Computed values

a free-standing (-111) film of 6 cation layers cut from monoclinic (P21/c) HfO2, bare, doped with 1 Al for Hf and 1 F for O per 44 Å² cell, dopants in the middle layers by r²SCAN+rVV10 (remark: not checked against measurements) => solution energy (taking up corundum and HF and giving off monoclinic HfO2 and H2O) 0.491 eV per Al, vacuum-level step change abs(ΔE_vac(doped) − ΔE_vac(undoped)) 0.07 eV
substrate-free ZrO₂ film with a thickness of 6 cation layers, cut parallel to the (001) plane of the polar Pca21 crystal, polar axis c, 1×2 cell, with 2 × (OH⁻ added on the positive face and H⁺ added on the negative face), doped with 1 Al for Zr and 1 interstitial H per 53 Å² cell, dopants in the middle layers by PBEsol on r²SCAN+rVV10 geometries (remark: not checked against measurements) => energy to incorporate Al from α-Al₂O₃ and H₂O while expelling monoclinic ZrO₂ 0.497 eV per Al